Calculated properties

Q: What does rev-vdW-DF2//r2SCAN+rVV10 give for the reaction MoO2Cl2 → MoO2Cl* + Cl* at a full inhibitor layer of (dimethylamino)trimethylsilane (bound by SiMe3(NMe2) → SiC5H14N* + H*; 2.7 per nm²), less one molecule per cell, on bare CoSi2(111), ending in a Si-Co-Si trilayer (1.10 nm² cell) (remark: not checked against measurements)?
A: The reaction energy to the adsorbed products, relative to the separated reactants is -2.71 eV.

Q: What does optB88-vdW//r2SCAN+rVV10 give for the reaction MoCl5 → MoCl4* + Cl* at a full inhibitor layer of pyridine (bound by pyridine → C5H4N* + ½ H2; 4.2 per nm²), less one molecule per cell, on bare Pt(111) surface (1.67 nm² supercell) (remark: not checked against measurements; its electronic state is in doubt; the inhibitors move aside, over an unknown barrier)?
A: The reaction energy to the adsorbed products, relative to the separated reactants is -1.85 eV.

Q: What does ωB97M-V//r2SCAN+rVV10 give for the reaction O-H* + InCp → O-In* + CpH (InCp = (cyclopentadienyl)indium) on amorphous HfO₂ film surface with an areal OH density of 6.7/nm² (1.19 nm² supercell) (remark: not checked against measurements; one patch of a glass that a learned potential made)?
A: The reaction energy to the adsorbed products, relative to the separated reactants is -0.68 eV, the reaction energy including product desorption, relative to the separated reactants is -0.21 eV and the product desorption energy is 0.47 eV.

Task: estimate the r2SCAN+rVV10 result for the reaction C2H5O* + H2O → EtOH + OH* at a full inhibitor layer of ethanol (bound by EtOH + OH* → C2H5O* + H2O; 4.5 per nm²) on hydroxylated m-ZrO₂(1̄11) with 4.5 bridging OH/nm² (1.33 nm² supercell) (remark: this method missed its lab check on layers' densities and losses).
Answer: reaction energy to the adsorbed products, relative to the separated reactants -0.39 eV

Task: estimate the rev-vdW-DF2//r2SCAN+rVV10 result for the reaction Ge-H* + B2H6 → Ge-B2H5* + H2 on dimerized (100) face of Si₀.₅Ge₀.₅ (2×1 reconstruction, every dimer atom singly H-terminated) (1.22 nm² supercell) (remark: not checked against measurements; one random arrangement of the alloy; other bonds change too).
Answer: reaction energy to the adsorbed products, relative to the separated reactants -0.09 eV, reaction energy including product desorption, relative to the separated reactants -0.04 eV and product desorption energy 0.05 eV

Task: estimate the r2SCAN+rVV10 result for the reaction [C4H9O3P]H* + Hf(NMe2)4 → [C4H9O3P]Hf(NMe2)3* + HNMe2 (Hf(NMe2)4 = tetrakis(dimethylamido)hafnium) at a full inhibitor layer of butylphosphonic acid (bound by BuPO3H2 + OH* → PC4H10O3* + H2O; 3.4 per nm²), less one molecule per cell, on amorphous MoO₃ with 4.1 OH/nm² (model of the native oxide on Mo) (1.46 nm² supercell) (remark: not checked against measurements; may be too low, as electrons probably enter the slab's coarsely sampled conduction band; one patch of a glass that a learned potential made; the reference layer relaxed to a lower form).
Answer: reaction energy to the adsorbed products, relative to the separated reactants -3.40 eV

Q: What does r2SCAN+rVV10 give for the reaction pyridine → C5H4N* + H* (by C-H scission, with the H going to the surface's N) on bare TaN(100) (cubic, distorted) (1.54 nm² supercell) (remark: not checked against measurements; a structure isn't fully relaxed; the ideal slab's distortion is peculiar to this cell)?
A: The reaction energy from the separated reactants to the adsorbed products, with the surface annealed is -1.43 eV.

Q: What does optB88-vdW//r2SCAN+rVV10 give for the reaction Ru(tmm)(CO)3 → C7H5O3Ru* + H* (by C-H scission; Ru(tmm)(CO)3 = tricarbonyl(trimethylenemethane)ruthenium) at a full inhibitor layer of (tert-butyl)(dimethylamino)dimethylsilane (bound by SiMe2(tBu)(NMe2) → SiC8H20N* + ½ H2; 1.9 per nm²) on bare Ru(0001) surface (1.57 nm² supercell) (remark: not checked against measurements; the inhibitors move aside, over an unknown barrier)?
A: The reaction energy to the adsorbed products, relative to the separated reactants is 0.05 eV.

Q: What does rev-vdW-DF2//r2SCAN+rVV10 give for the reaction [C6H6N]* + HfCp2Cl2 → Cl* + [C6H6N]Hf(C5H5)2Cl* (HfCp2Cl2 = dichlorobis(cyclopentadienyl)hafnium) at a full inhibitor layer of aniline (bound by aniline → C6H6N* + ½ H2; 2.7 per nm²) on bare W(110) (1.48 nm² cell) (remark: not checked against measurements)?
A: The reaction energy to the adsorbed products, relative to the separated reactants is -0.68 eV.

Task: estimate the rev-vdW-DF2//r2SCAN+rVV10 result for the reaction [C6H12S]H* + RuO4 → [C6H12S]ORuO2(OH)* at a full inhibitor layer of hexanethiol (bound by HexSH → C6H13S* + ½ H2; 5.6 per nm²) on clean TiN(100) (1.78 nm² supercell) (remark: not checked against measurements).
Answer: reaction energy to the adsorbed products, relative to the separated reactants -1.03 eV

Q: What does ωB97M-V//r2SCAN+rVV10 give for the reaction [C6H6N]H* + Ru(EtCp)2 → [C6H6N]Ru(EtCp)* + EtCpH (Ru(EtCp)2 = bis(ethylcyclopentadienyl)ruthenium) at a full inhibitor layer of aniline (bound by aniline → aniline*; 0.9 per nm²) on Al₂O₃ (amorphous, 7.2 surface F per nm²) (1.11 nm² supercell) (remark: not checked against measurements; one patch of a glass that a learned potential made; the slab has a lower form)?
A: The reaction energy to the adsorbed products, relative to the separated reactants is 0.71 eV.

Task: estimate the RPBE//r2SCAN+rVV10 result for the reaction C6H5* + H2 → C6H6 + H* at a full inhibitor layer of C6H6 (bound by C6H6 → C6H5* + ½ H2; 2.6 per nm²) on bare Mo(110) surface (1.54 nm² supercell) (remark: r2SCAN+rVV10 missed its lab check on layers' densities and losses).
Answer: reaction energy to the adsorbed products, relative to the separated reactants -0.74 eV, reaction energy including product desorption, relative to the separated reactants -0.60 eV, energy of the separated products relative to the separated reactants, with surface annealing -0.73 eV and product desorption energy 0.14 eV

Q: What does optB88-vdW//r2SCAN+rVV10 give for the reaction RuO4 → RuO4* (between the inhibitors) at a full inhibitor layer of thiophene (bound by thiophene → C4H3S* + ½ H2; 4.7 per nm²) on bare Cu(111) surface (1.48 nm² supercell) (remark: not checked against measurements; the inhibitors move aside, over an unknown barrier)?
A: The reaction energy to the adsorbed products, relative to the separated reactants is -1.55 eV.

Task: estimate the r2SCAN+rVV10 result for the reaction N-H* + Ru(EtCp)2 → N-Ru(EtCp)* + EtCpH (Ru(EtCp)2 = bis(ethylcyclopentadienyl)ruthenium) at a full inhibitor layer of 1,2-ethanedithiol (bound by ethanedithiol + NH2* → C2H5S2* + NH3; 3.4 per nm²), less one molecule per cell, on a-Si₃N₄ with an areal density of 4.3 per nm² for NH₂ and 4.3 per nm² for NH (1.16 nm² supercell) (remark: not checked against measurements; its edge-sharing tetrahedra may be unusually reactive; one patch of a glass that a learned potential made; the reference layer relaxed to a lower form; the slab has a lower form).
Answer: reaction energy to the adsorbed products, relative to the separated reactants 1.31 eV

Q: What does HSE06-D3(BJ)//r2SCAN+rVV10 give for the reaction Mo(PhEt)* + H2 → MoH(PhEt)* + H* (with that H on an atom that held the fragment) on amorphous WO3 with 4.1 OH per nm² (a model of tungsten's native oxide), carrying the product of Mo(PhEt)2 → Mo(PhEt)* + PhEt (1.46 nm² supercell) (remark: not checked against measurements; one patch of a glass that a learned potential made; the path runs on past a lower product; the precursor's own reaction is doubtful)?
A: The reaction energy to the adsorbed products, relative to the separated reactants is 0.26 eV.

Q: What does r2SCAN+rVV10 give for the reaction [C4H10O3P]* + Ru(tmm)(CO)3 → [C4H10O3P]Ru(tmm)(CO)2* + CO (Ru(tmm)(CO)3 = tricarbonyl(trimethylenemethane)ruthenium) at a full inhibitor layer of butylphosphonic acid (bound by BuPO3H2 → PC4H10O3* + ½ H2; 5.4 per nm²), less one molecule per cell, on bare Co(0001) surface (1.47 nm² supercell) (remark: not checked against measurements; a spectator ligand has slipped on or left its metal; other bonds change too)?
A: The reaction energy to the adsorbed products, relative to the separated reactants is 0.88 eV.

Task: estimate the optB88-vdW//r2SCAN+rVV10 result for the reaction C5H10F3OSi* + H* → C5H11F3OSi at a full inhibitor layer of (dimethylamino)dimethyl(3,3,3-trifluoropropyl)silane (bound by SiMe2(C2H4CF3)(NMe2) + H* → SiC5H10F3* + C2H7N; 2.1 per nm²) on amorphous SiO₂ film surface with an areal OH density of 4.1/nm² (1.45 nm² supercell) (remark: r2SCAN+rVV10 missed its lab check on layers' densities and losses; one patch of a glass that a learned potential made; the reference surface relaxed to a lower form; the slab has a lower form).
Answer: reaction energy before product desorption 1.97 eV, reaction energy with products at infinite separation 3.17 eV and product desorption energy 1.20 eV

Q: What does rev-vdW-DF2//r2SCAN+rVV10 give for the reaction [C4H9S]* + MoO2Cl2 → Cl* + [C4H9S]MoO2Cl at a full inhibitor layer of butanethiol (bound by BuSH + NH2* → C4H9S* + NH3; 3.4 per nm²) on Si(100)-(2×1) surface with one NH₂ and one H per dimer and all NH₂ groups aligned on one side of the row (1.18 nm² supercell) (remark: not checked against measurements)?
A: The reaction energy to the adsorbed products, relative to the separated reactants is -0.49 eV and the reaction energy including product desorption, relative to the separated reactants is 0.20 eV.

Q: What does ωB97M-V//r2SCAN+rVV10 give for the reaction HfCl4 → HfCl3* + Cl* at a full inhibitor layer of butanethiol (bound by BuSH + OH* → C4H9S* + H2O; 5.8 per nm²), less one molecule per cell, on hydroxylated hexagonal La2O3(0001), with 10.0 OH per nm² (1.20 nm² cell) (remark: not checked against measurements; other bonds change too; the inhibitors move aside, over an unknown barrier; the slab has a lower form; the surface has many forms, and lower ones may exist)?
A: The reaction energy to the adsorbed products, relative to the separated reactants is -1.54 eV.

Task: estimate the r2SCAN+rVV10 result for the reaction O-H* + MoO2Cl2 → O-MoO2Cl* + HCl on rutile SnO₂(110) bearing 4.7 on-top (terminal) OH and 4.7 bridging OH per square nanometre (1.29 nm² supercell) (remark: not checked against measurements; sensitive to the slab's thickness).
Answer: reaction energy to the adsorbed products, relative to the separated reactants -0.61 eV, reaction energy including product desorption, relative to the separated reactants -0.32 eV and product desorption energy 0.29 eV